Computed values

With r2SCAN+rVV10, we obtain for rocksalt-structured Al0.75Sc0.25N with substitutional Y at a cation fraction of 4.17% (fully relaxed, single Al34Sc12Y2N48 SQS) an effective CN of N of 5.8 and an average length of bonds to N of 2.094 Å. Calculations on the gas-phase reaction Mo(PhMe)2 → Mo(PhMe) + PhMe with a collision-limit estimate on CCSD(T)//PBE0-D3(BJ) with Lindemann falloff (remark: not checked against measurements) yield an upper bound on the rate constant as log10(k/s⁻¹), 300 °C, 100 Pa N2 of -13.7. Calculations on the gas-phase reaction InF(OH)2 → In(OH)2 + F with a collision-limit estimate on CCSD(T)//PBE0-D3(BJ) (remark: not checked against measurements) yield a maximum possible log10 k∞ at 200 °C, k∞ in s⁻¹ of -32.3, a maximum possible log10 k∞ at 300 °C, k∞ in s⁻¹ of -23.7 and a maximum possible log10 k∞ at 400 °C, k∞ in s⁻¹ of -17.7. Calculations on substitutional B at the Si site 1.9 Å below the Co/Si-terminated CoSi2(110) surface with r2SCAN+rVV10 on rescaled rev-vdW-DF2 geometries (remark: the same calculation in rev-vdW-DF2 missed its lab check on pure metals) yield a ΔE_sub (B from BH3(g) − 3/2 H2(g), Si to Si(s)) of 0.08 eV and a segregation energy relative to the equivalent site 3.8 Å below the surface (negative if this site is favored) of -0.41 eV. Calculations on a Zn atom (bonded to 5 O at 1.99 to 2.18 Å; 2.0 Å into the amorphous InGaZnO4 from the interface) in a stack of amorphous SiO2 on amorphous InGaZnO4 with r2SCAN ΔSCF on HSE06 geometries (remark: atoms' shifts narrowly missed their lab check; one small model of the interface) yield a ΔBE(Zn 2p) vs. the amorphous InGaZnO4 interior mean of 0.30 eV. Calculations on ring-opening reaction of cyclo[CCCHCH(O)CHCH]* to adsorbed CCHCH(O)CHCHC over Ru(10-15) with harmonic transition-state theory on r2SCAN+rVV10//rev-vdW-DF2 (remark: the same calculation in rev-vdW-DF2 missed its lab check on barriers) yield a log10(k_f/s⁻¹) at 200 °C of 5.2, a log10(k_f/s⁻¹) at 300 °C of 6.6, a log10(k_f/s⁻¹) at 400 °C of 7.6 and a 300 °C reverse rate constant, log10(k/s⁻¹) of 4.9. With r²SCAN, we obtain for an In atom (bonded to 5 O; 3.50 Å from the defect) at interstitial H (charge -1; as H on metal; nearest metals In at 1.8 Å, Zn at 1.8 Å, In at 2.8 Å, Zn at 2.8 Å and Zn at 3.0 Å) in amorphous 3:1:2 indium-gallium-zinc oxide (remark: such values missed their lab check, which had only other elements; a learned potential made the glass; usually not the lowest form at this charge; includes a lasting rearrangement of the glass) a QCC C_Q for In-115 of 294 MHz and an asymmetry parameter η of the electric field gradient tensor of 0.46. With LAK on r2SCAN geometries, we obtain for a Ga atom (bonded to 4 O at 1.82 to 1.96 Å) in amorphous In-Ga oxide (In:Ga = 1:1) (defect-free, quenched sample 3) (remark: such values missed their lab check; a learned potential made the glass; the sign means little, as η is near 1) a C_Q(⁷¹Ga) of 23.4 MHz. With ωB97M-V//ωB97X-D3(BJ), we obtain for the gas-phase dissociative ionization e⁻ + Ir(Me-amd)(C2H4) → Ir(Me-amd)⁺ + C2H4 + 2 e⁻ (Me-amd: N,N'-dimethylacetamidinato) (remark: not checked against measurements) a 0 K thermochemical limit for the reaction of 8.58 eV. With HSE06 on r2SCAN geometries, we obtain for an O atom (bonded to 2 In and 1 Ga at 1.82 to 2.09 Å) in InGaZnO4 quenched into the amorphous state at 270 K ps⁻¹ (quenched structure 8, no defects) (remark: such values missed their lab check; a learned potential made the glass) a ¹⁷O NMR quadrupolar coupling parameter C_Q of 5.92 MHz. With PBE0-D3(BJ)//ωB97X-D3(BJ), we obtain for gaseous RuH2F2 (name: difluorodihydridoruthenium) (remark: not checked against measurements) an IP_vert of 10.77 eV, an AIE (cation rearranges) of 9.06 eV, an electron affinity at the fixed neutral geometry of 1.38 eV, an adiabatic electron affinity of 1.86 eV and a vertical detachment energy (VDE) of the anion of 2.38 eV. Calculations on the decomposition of surface-bound Si2H6 to surface-bound SiH3SiH2 and H on Mo(110) with 8.0 coadsorbed O atoms per nm² (A = 1.12 nm²) with harmonic transition-state theory on optB88-vdW//rev-vdW-DF2 (remark: the same calculation in rev-vdW-DF2 missed its lab check on clean surfaces' barriers; the layer rearranges into a higher form than its reference, and a lower one may exist; an adsorbate has partly split) yield a log10 of the reverse reaction rate per site in s⁻¹ at unit coverages and 300 °C of 9.9. With r²SCAN, we obtain for half-Heusler MgPdSb (remark: not checked against measurements) a Mg s contribution to the projected density of states at the Fermi level of 2 %, a Mg p-orbital share of the PDOS at E_F of 4 %, a Pd s contribution to the projected density of states at the Fermi level of 3 %, a Pd p-orbital share of the PDOS at E_F of 7 %, a PDOS_Pd-d(E_F)/ΣPDOS(E_F) of 23 % and a Sb s contribution to the projected density of states at the Fermi level of 3 %. Calculations on gaseous Li(O2CH)⁺ (doublet, rearranged, cation of: (formato)lithium) with ωB97X-D3(BJ) yield a shortest Li–O distance of 1.781 Å. Calculations on the P-4m2 phase of Si3Ge with tin substituted for 2.08% of its silicon atoms (7.5×10²⁰ dopants per cm³) (ordered alloy, periodic array of neutral dopants, site beside 2 Si and 2 Ge, at the undoped r2SCAN lattice, site symmetry mm2, no spin-orbit coupling) with HSE06 on r2SCAN geometries (remark: not checked against measurements) yield a computed E_C − E_V of the undoped host of 0.908 eV. Calculations on the gas-phase dissociative electron attachment e⁻ + Si(OMe)(OEt) → Si(OEt) + OCH3⁻ with r2SCAN-D4//ωB97X-D3(BJ) (remark: not checked against measurements) yield a 0 K thermochemical limit for the reaction of 3.12 eV.